First-principles data

When MnFe2(PO4)2·2H2O (P-1) is calculated with r²SCAN+U, the minimum H–O interatomic distance is 0.99 Å, the minimum P–O interatomic distance is 1.53 Å, the minimum Fe–O interatomic distance is 2.06 Å and the minimum Mn–O interatomic distance is 2.12 Å. We ran r²SCAN+U on F6NiPd (R-3) and found that its pressure coefficient of the band gap dE_g/dP is 13.8 meV/GPa, its calculated dE_g/d ln V is -0.65 eV, its calculated logarithmic volume derivative of the minimum direct bandgap is -0.88 eV, its fractional change in magnetic moment per fractional change in volume is -0.02 and its bulk modulus (K) is 47.5 GPa. We ran r²SCAN with spin–orbit coupling on Ag2Hg7P8I6 (C2/m) and found that its r2SCAN+SOC band gap is 0.96 eV. We ran r2SCAN meta-GGA on Ge2La2Mn2N (C2/m) and found that its single-crystal elastic constant C46 is 8.5 GPa. When Ag2IrLa8 (C2/m) is calculated with r2SCAN meta-GGA, the average Bader charge of La is 0.71 e, the average Bader charge of Ir is -2.27 e and the average Bader charge of Ag is -1.71 e. We ran r2SCAN meta-GGA on MgPd8Ga2 (C2/m) and found that its CIELAB lightness L* is 81, its a* value is 1, its color parameter b* is 3 and its chroma (C*_ab) is 3. We ran r2SCAN meta-GGA on CuOSSc (R-3m) and found that its bulk/shear modulus ratio is 2.28, its speed of sound (longitudinal) is 6.65 km s⁻¹, its transverse acoustic velocity is 3.50 km s⁻¹, its mean sound speed is 3.91 km s⁻¹, its Debye characteristic temperature is 488 K and its κ_L,min is 1.3 W m⁻¹ K⁻¹. We ran r²SCAN+U on Ba4Co4La2O15Sr2 (Cc) and found that its average Bader charge of Ba is 1.56 e, its average Bader charge of Sr is 1.60 e, its average Bader charge of La is 2.11 e, its average Bader charge of Co is 1.55 e and its average Bader charge of O is -1.32 e. We ran r2SCAN meta-GGA on CoCuHf (Cmcm) and found that its V/N is 14.1 Å3/atom. When ScIr2Si2 (P4/nmm) is calculated with r2SCAN meta-GGA, the R(450 nm) is 45 %, the R(550 nm) is 50 %, the R(633 nm) is 51 % and the R(650 nm) is 51 %. We ran r²SCAN+U on CdF6U (Fm-3m) and found that its net spin moment is 0.25 μB/atom. When C16H18CuN4O12 (P-1) is calculated with r²SCAN+rVV10 shifted to the HSE06 gap, the refractive index n (λ → ∞) is 1.71, the optical dielectric constant is 2.91, the RI at 589 nm is 1.74, the double refraction at long wavelengths is 0.369, the Δn at 589 nm is 0.397 and the reciprocal dispersive power is 33. When CrLi2O4V (C2/m) is calculated with r²SCAN+U, the chromium site moment is 2.40 μB and the vanadium site moment is -1.49 μB. When AmO11Ta4 (P6_322) is calculated with r2SCAN meta-GGA, the bulk resistivity times mean free path along the axis where the product is largest is 551 ×10⁻¹⁶ Ω m² and the degree of transport spin polarisation is 68 %. We ran r²SCAN+rVV10 on AgPaTe4Tl2 (P2/m) and found that its conduction-band effective mass is 5.30 mₑ. When AgCl6RbZr (P-31c) is calculated with r²SCAN+rVV10 shifted to the HSE06 gap, the refractive index n (λ → ∞) is 1.75, the optical dielectric constant is 3.05, the RI at 589 nm is 1.79, the double refraction at long wavelengths is 0.033, the Δn at 589 nm is 0.042 and the reciprocal dispersive power is 25.